Calculated properties

With r2SCAN meta-GGA, we obtain for a neutral V vacancy in Nb7V (I4/mmm) (32-atom cell) a density of states within about 0.4 eV of the Fermi level of 1.360 states/eV per atom.

With r2SCAN+D3(BJ), we obtain for As4Te3 (C2/m, monoclinic) a density of states within about 0.4 eV of the Fermi level of 0.169 states/eV per atom.

With optPBE-vdW, we obtain for a neutral vacancy on the Zn sublattice in LaAg3Zn2 (P6/mmm, hexagonal) (36 atoms per supercell) a density of states within about 0.4 eV of the Fermi level of 0.603 states/eV per atom.

With HSE06 hybrid DFT, we obtain for TaNbMo2P4 (P3m1, trigonal) a density of states within about 0.4 eV of the Fermi level of 0.306 states/eV per atom.

With r2SCAN+D3(BJ)+SOC, we obtain for Pd5GaP (P4/mmm) a density of states within about 0.4 eV of the Fermi level of 0.174 states/eV per atom.

Calculations on Ti-site Zr in TiNb2 (I4/mmm, tetragonal) (substitution level 1/9) with DFT (PBEsol) yield a density of states within about 0.4 eV of the Fermi level of 1.536 states/eV per atom.

Calculations on Si-site Al in ThSi2-type YSi2 (I4_1/amd, tetragonal) (substitution level 1/20) with DFT (PBEsol) yield a density of states within about 0.4 eV of the Fermi level of 0.427 states/eV per atom.

Calculations on Pd4Cu3In2 (C2/m, monoclinic) with DFT (PBEsol) yield a density of states within about 0.4 eV of the Fermi level of 0.371 states/eV per atom.

With HSE06 hybrid DFT, we obtain for Au-site Cu (next to 11 Au and 1 Ir) in IrAu8 (I4/mmm, tetragonal) (4.17% Cu doping) a density of states within about 0.4 eV of the Fermi level of 0.391 states/eV per atom.

With HSE06 hybrid DFT, we obtain for Bi substituting for V (site 1 of 3) in HfV3O8 (Pmmm) (1 in 9) a density of states within about 0.4 eV of the Fermi level of 0.057 states/eV per atom, a spin polarisation near the Fermi level of 63.63 %, a net spin moment of the cell of 7.003 μB and a largest spin moment on one atom of 0.953 μB.

With DFT (PBEsol), we obtain for the neutral Pt self-interstitial in LaPt3Cu2 (P6/mmm, hexagonal) (36 atoms per supercell) a density of states within about 0.4 eV of the Fermi level of 0.486 states/eV per atom.

With optB88-vdW, we obtain for Mg-site Ag in Mg2Rh (I4/mcm, tetragonal) (substitution level 1/16) a density of states within about 0.4 eV of the Fermi level of 0.445 states/eV per atom.

With DFT-LDA, we obtain for ZrAuAl2 (P4/mmm) a density of states within about 0.4 eV of the Fermi level of 0.402 states/eV per atom.

With r2SCAN meta-GGA, we obtain for Pd-site Cd in CaPd4Sn2 (I4/mcm, tetragonal) (substitution level 1/16) a density of states within about 0.4 eV of the Fermi level of 0.391 states/eV per atom.

With DFT (PBEsol), we obtain for Te-site S in Sc6CuTe2 (P-62m, hexagonal) (substitution level 1/6) a density of states within about 0.4 eV of the Fermi level of 1.118 states/eV per atom.

Calculations on Pt-site In (next to 3 Se and 3 Te) in ordered PtSe1.2Te0.8 (P-3m1, trigonal) (substitution level 1/20) with HSE06+D3(BJ) yield a density of states within about 0.4 eV of the Fermi level of 0.205 states/eV per atom.